Calculated properties

VMo11 [Immm] by r2SCAN => absorption of a small sphere in water (400 to 700 nm) 9.2 μm²/μm³, absorption of a small sphere in water (700 to 1350 nm) 4.1 μm²/μm³
Ti2AuSn [P4/mmm] by r2SCAN => net magnetic moment 0.0 μB per atom